We ran DFT-HSE06 on orthorhombic ScAsTe (Pnma, #62) and found that its computed minimum vertical gap between the valence and conduction bands is 0.60 eV.

We ran r2SCAN+rVV10 on Cr2NbO8 (C2/m) and found that its E_exfol is 24.2 meV/Å² and its exfoliation energy without dispersion correction is 9.49 meV/Å².

We ran DFT-r2SCAN on orthorhombic Y₂Rh₈Ge₁₂N (Cmm2, #35) (no spin) and found that its V/N is 17.1 A^3/atom.

We ran PET-MAD, on structures that it relaxed and DFT didn't on monoclinic HfCo₃Si₂(100) surface (C2/m, #12) (remark: on the second side of (100), next to Co and Hf) and found that its MLIP energy of adjacent coadsorbed H₂O fragments (MLIP-relaxed structures) is -2.50 eV.

We ran r2SCAN+rVV10 on a neutral copper vacancy (V_Cu) in stannite-type Cu₂CdGeTe₄ (Cu-rich) and found that its E_form is 0.12 eV.

When orthorhombic Y₂In(010) surface (Pnma, #62) is calculated with DFT-r2SCAN, the surface energy γ is 1.04 J/m².

We ran r2SCAN+rVV10 on the (10-17) surface of CsYSe2 (R-3m) and found that its surface energy γ is 0.49 J/m².

We ran DFT-r2SCAN on Dy2Tm3S6 (C2/m) (remark: 4f levels left out) and found that its computed electronic band gap is 0.00 eV.

When AcGaO3 (Pm-3m) is calculated with DFT-HSE06, the computed minimum vertical gap between the valence and conduction bands is 5.04 eV and the bandgap calculated with spin–orbit coupling (SOC) is 4.88 eV.

We ran DFT-r2SCAN on tetragonal TiMnGa₂(100) surface (P4/mmm, #123) and found that its surface energy γ is 1.44 J/m².

We ran DFT-r2SCAN on La2Pd15Ag2 (R-3m) and found that its incompressibility is 145 GPa.

We ran DFT-HSE06 on rhombohedral PrCuO₂ (R3̄m, #166) (remark: 4f levels left out) and found that its computed electronic band gap is 3.72 eV.

We ran DFT-r2SCAN on a neutral Co vacancy in Fe2Co3Si (Cmmm) and found that its vacancy-induced change in total magnetic moment is -2 μB.

When monoclinic Sb₂AsSe₂ (C2/m, #12) is calculated with r2SCAN+rVV10, the shear modulus G is 20 GPa and the elastic modulus (E) is 49 GPa.

We ran r2SCAN+rVV10 on Tl2ErCl5 (Pnma) and found that its depth of the in-gap state of the self-trapped hole is 1.11 eV, its self-trapping energy of the hole polaron is 0.18 eV and its hole polaron migration barrier is 0.179 eV.

When trigonal MgBe₂P₂ (P3̄m1, #164) is calculated with DFT-r2SCAN, the density is 2.43 g/cc, the decomposition energy (negative if stable) is -81 meV atom⁻¹ and the cohesive energy per atom is 3.80 eV/atom.